According to r²SCAN, Li substituting for Ca in ordered Ba0.875Ca0.125 in Fm-3m (substitution level 1/4) has a substitution energy E_sub of 0.27 eV.
According to HSE06, a sheet of F6 Ni1 Sn2 in P-3 (1 layer thick) has a theoretical electronic band gap of 4.91 eV.
According to HSEsol, the (110) F8 Ni1 Y2 surface in C2/m (11.0 Å slab) has a theoretical electronic band gap of 5.99 eV.
According to LDA, the (001) Pb1 Te2 surface in Pa-3 (15.3 Å slab) has a CBM depth below vacuum of 4.02 eV.
At the PBEsol level, a (100) film of Al1 Ni1 Rh1 Y2 (slab thickness of about 8 Å, indexed in the ordered cell, Al atoms nearest the surface replaced with Ga) shows a mean density of states in a window of roughly ±0.2 eV centred on EF of 0.869 states/eV per atom.
According to r²SCAN, the (100) F6 Hg1 Na1 Rb2 surface in I4/m (12.3 Å slab) has a mean density of states in a window of roughly ±0.2 eV centred on EF of 0.819 states/eV per atom.
At the PBEsol level, a neutral vacancy on the O sublattice (next to 2 B) in B6 Ba2 O12 Pb1 in R-3 (42-site supercell) shows a theoretical largest gap near EF of 3.369 eV and a theoretical electronic gap between occupied and empty levels of 3.369 eV.
At the HISS level, a neutral Te-on-Pd antisite (site 3 of 5) in Cr1 Pd14 Te1 in P4/mmm (32-site supercell) (remark: doubtful) shows a M_tot per cell of 7.676 μB.
At the r²SCAN level, the (010) Co2 Ge3 Rh1 Sc3 surface in Amm2 (22.1 Å slab) shows an average distance from each atom to its closest neighbor of 2.527 Å, a film thickness measured between the outermost atomic centers of 20.97 Å and a smallest interatomic separation of 2.358 Å.
According to PBEsol, Au substituting for Ni (site 2 of 3) in Ba6 Ni5 O15 in R32 (substitution level 1/5) has a M_tot per cell of 3 μB and a largest single-site spin moment (m_max) of 1.458 μB.
At the r²SCAN level, Pd substituting for Ag (4-fold site) in Sr2Ag3InBi4 in C222 (1 in 9) shows a mean density of states in a window of roughly ±0.4 eV centred on EF of 0.280 states/eV per atom.
At the HSE06 level, a (010) film of La2 Pd2 Rh1 Sn3 Y1 (thickness ≈ 13 Å, indexed as {10-10} in the underlying hexagonal cell) shows a theoretical electronic band gap of 0.00 eV.
At the r²SCAN level, a (001) film of Au2 Cu3 (≈15-Å-thick layer) (remark: doubtful) shows a vacuum work function of 4.84 eV.
According to HISS, Nb substituting for Zr in a sheet of ordered Zr0.5Ti0.5I2 (substitution level 1/6) has a M_tot per cell of 1 μB and a largest single-site spin moment (m_max) of 1.582 μB.
At the AM05+U level, Cr substituting for Ga in alpha-AgGaO2 (14.3% Cr doping) shows a M_tot per cell of 3 μB and a largest single-site spin moment (m_max) of 3.039 μB.
At the PBEsol level, La3 N4 Sm1 in Pm-3m (remark: doubtful: the cell and its end members may not have kept one structure) shows a SmN–LaN mixing energy (Fm-3m endmembers as reference) of 46.21 meV atom⁻¹.
At the PBEsol level, Al3 Fe8 Nb1 in P3m1 shows a mean density of states in a window of roughly ±0.4 eV centred on EF of 1.020 states/eV per atom, a degree of spin polarisation around EF of 1.05 % and a largest single-site spin moment (m_max) of 1.515 μB.
At the r²SCAN level, In1 S2 Sc1 in R-3m shows a theoretical electronic band gap of 0.63 eV.
According to PBEsol, a neutral Zn-on-Rh antisite (4-fold site) in Ge4 La2 Rh3 Zn1 in P-4m2 (30-site supercell) has a mean density of states in a window of roughly ±0.4 eV centred on EF of 0.536 states/eV per atom.
At the HSE06 level, a neutral vacancy on the In sublattice (site 1 of 2) in In3 La2 Te6 Y1 in C2/m (supercell size: 36 atoms, reference: pure elements) (remark: doubtful: it includes the strain energy of another functional's geometry) shows a defect formation energy of 0.57 eV.
According to GFN1-xTB (tight binding), Cl substituting for S in 2H-NbS2 (substitution level 1/16) (remark: doubtful: it relaxed to a cell whose proportions differ from the given one's by over 8%) has a mean density of states in a window of roughly ±0.4 eV centred on EF of 0.919 states/eV per atom.
At the PBEsol level, a neutral Ca vacancy (site 1 of 2) in Ca3Hf2ZrAs6 in C2/m (36-atom cell, from the pure elements) shows a defect formation energy of 4.16 eV.
At the r²SCAN level, Cs1 F6 Rb2 Sc1 in Fm-3m shows an atomic volume of 21.7 Å3/atom.
According to HISS, La substituting for Y in YSnF7 in P21 (1 in 4) has a theoretical largest gap near EF of 8.806 eV and a theoretical electronic gap between occupied and empty levels of 8.806 eV.